Computed values

crystal & case & method & remark & migration barrier at a hydrostatic volume change of +1.5% [eV] \\
\hline
titanium mononitride & diffusion of the $\mathrm{Mn_{Ti}}$-$\mathrm{V_{Ti}}$ complex, path: the lowest for long-range travel & DFT-PBEsol & a rival form or path lies close; not checked against measurements & 3.132 \\